Q: What does r²SCAN give for Si (Fd-3m) (tensile loading in the [221] direction, uniaxial stress state)?
A: The ΔV/V0 at 1% tensile strain is 0.6 %, the ΔV/V0 at 2.5% tensile strain is 1.6 %, the ΔV/V0 at 5% tensile strain is 3.2 %, the ΔV/V0 at 7.5% tensile strain is 4.8 %, the ΔV/V0 at 10% tensile strain is 6.4 % and the ΔV/V0 at 12.5% tensile strain is 7.9 %.

Q: What does r²SCAN give for AlN (P63mc) (hexagonal wurtzite, hydrostatic pressure held at 4 GPa, shear in the (0001)[1-100] system, other stresses kept at their hydrostatic values, stress and strain zeroed after pressurization)?
A: The relative volume change at 21% shear strain is -1.0 %, the relative volume change at 24.5% shear strain is -1.6 %, the relative volume change at 28% shear strain is -2.3 % and the relative volume change at 31.5% shear strain is -3.3 %.